formula; space group; system; functional; remark; result
zinc-blende GeSi; F-43m; interstitial Fe, ordered model, neutral, 2 unpaired electrons; HSE06 (partly with r²SCAN force constants) + T-matrix and Boltzmann transport; "the same calculation in r2SCAN missed its lab check; leaves out scattering by the defect's spin or reorientation; from a small supercell, whose images affect the defect strongly; the real, disordered material conducts heat much less well"; "defect concentration n_d that lowers κ_L by 10% at 300 K 1.1e+19 cm^-3; defect concentration n_d that lowers κ_L by 50% at 300 K 1.4e+20 cm^-3"
amorphous HfO2 with 6.7 OH per nm²; -; "reaction HfCl4 → HfCl3* + Cl* at a full inhibitor layer of trimethoxy(phenyl)silane (bound by SiPh(OMe)3 + H* → SiC8H11O2* + CH4O; 2.5 per nm²), 1.19 nm² cell"; r²SCAN+rVV10; "an unconfirmed saddle; one patch of a glass that a learned potential made"; "Bader charge on the reacting O atom in the transition state -1.37 e; Bader charge on the reacting Cl atom in the transition state -0.72 e"
amorphous phase of In-Ga-Zn-O with 3:1:2 cation stoichiometry; -; "O vacancy holding one H (charge 0; as H on metal; the missing O was bonded to 3 In and 1 Ga; nearest metals In at 2.0 Å, Ga at 2.1 Å, In at 2.2 Å, In at 2.3 Å and Zn at 3.2 Å)"; DFT-r2SCAN; "not checked against measurements; a learned potential made the glass; it may ionize in a larger cell; this form is never the stable one in HSE06"; "root-mean-square width of the entire electron spin resonance spectrum arising from indium, gallium and hydrogen hyperfine interactions 310.0 mT; standard deviation σ of the entire In, Ga and H hyperfine pattern in ESR after removing the nucleus with the largest contribution 200.7 mT; unpaired-spin participation ratio relative to the cell size (about 170 atoms) 0.061"
the reaction HCHO* → HCO* + H* on Co/Si-terminated CoSi(100); -; -; optB88-vdW//rev-vdW-DF2; the same calculation in rev-vdW-DF2 missed its lab check; "activation energy (E_a) relative to the adsorbed reactant state 0.46 eV; transition-state energy referenced to the vapor-phase reactant -0.99 eV"
IrSi; No. 62; isolated [001] wire in vacuum, 0.42 nm in diameter,, 6 atoms per unit cell, composition Ir3Si3; DFT-r2SCAN; "this method missed its lab check on elements' work functions; partly reconstructed from the ideal cut; magnetic here, unlike the bulk, perhaps spuriously; counted from a Fermi level inside its gap"; WF 4.79 eV
wurtzite GaN; -; interstitial Mn; r²SCAN with HSE06 band edges; "a lower state may be missing; a charge may not be stable"; maximum stable charge state, q_max 3 e
gas-phase dissociation ZrMeCl⁻ → ZrMe + Cl⁻; -; -; ωB97M-V//ωB97X-D3(BJ); "not checked against measurements; a ground state's spin is unsure"; 0 K dissociation energy 2.68 eV
low-cristobalite SiO2(101) with 4.9 single silanol groups per square nanometre; -; "reaction O-Hf(NEtMe)2(OH)* + H2O → O-Hf(NEtMe)(OH)2* + HNEtMe (co-reactant's ligand exchange; following O-H* + Hf(NEtMe)4 → O-Hf(NEtMe)3* + HNEtMe and then O-Hf(NEtMe)3* + H2O → O-Hf(NEtMe)2(OH)* + HNEtMe; the grafted Hf is bonded to one O and one OH of the surface), surface cell area 1.63 nm²"; transition-state theory on r²SCAN+rVV10; "this method missed its lab check on barriers; a lower path may exist"; "log10 of the reaction rate per free site in s⁻¹ from the gas at 1 Torr and 300 °C 4.7; log10 of the reaction rate per free site in s⁻¹ from the gas at 1 Torr and 400 °C 4.2; lg(k/s⁻¹), adsorbed state → TS, at 100 °C 6.9; lg(k/s⁻¹), adsorbed state → TS, at 200 °C 8.0; lg(k/s⁻¹), adsorbed state → TS, at 300 °C 8.7; lg(k/s⁻¹), adsorbed state → TS, at 400 °C 9.3"
orthorhombic (Pca2_1) Hf0.5Zr0.5O2(111) ferroelectric capacitor with Ru(0001) electrodes at zero bias; -; 6 cation planes thick, ordered alloy, hcp Ru strained to fit the film, abrupt single-domain model, polarization counted from cubic fluorite, with 1/2 O added and 1/2 H added for each outermost cation at its top interface, polarized away from the top interface, at the interface that the polarization points toward; r²SCAN+rVV10; not checked against measurements; "film–electrode spacing, measured from the outermost cations to the first electrode plane 2.82 Å; electrode rumpling (first atomic layer) 0.17 Å; Bader charge per unit area of the electrode half nearer the interface -0.61 e/nm²; Bader atomic charge averaged over the film's outermost O atoms -1.27 e; maximum O–cation rumpling at the film's termination (positive for O outward) 0.81 Å"
one Ni atom on suspended single-layer 1H-MoS2 with a pair of neighbouring V_S in the upper face; -; adatom arriving from the upper side, at its relaxed position, 79-atom periodic layer; r²SCAN+rVV10; -; "HOMO energy relative to the vacuum level on the atom's side -5.82 eV; LUMO energy referenced to vacuum at the atom-bearing face -4.80 eV"
SiCl4 on an unpassivated rutile GeO2(110) surface; -; not dissociated, surface concentration 0.93E14 cm-2; r²SCAN+rVV10; at best metastable, as a reacted form is lower in r2SCAN+rVV10; "net atoms-in-molecules (Bader) charge on the adsorbate 0.08 e; vacuum level shift upon adsorption -0.68 eV"
aqueous conversion of [W(OH)4(H2O)2] (distorted octahedral, triplet) to [W(OH)4(H2O)] (trigonal bipyramidal, triplet); -; liquid water as the balancing species; PBE0-D3(BJ)/SMD//B3LYP-D4 with no outer waters; not checked against measurements; ΔG°(25 °C) 1.3 kJ mol⁻¹